Computed values

Formula  Symmetry  System  Functional  Remark  DOS within ~0.4 eV of E_F [states/eV per atom]
WMoAl10  P312  neutral Al vacancy (site 5 of 5), 36-atom cell  MS2  doubtful: the average over energy may be far from the value at the Fermi level itself, and can even change the other way  0.259
cubic Laves phase HfZn₂  -  copper substituting for zinc (CuZn), with 6.25% copper  DFT-r2SCAN  -  0.894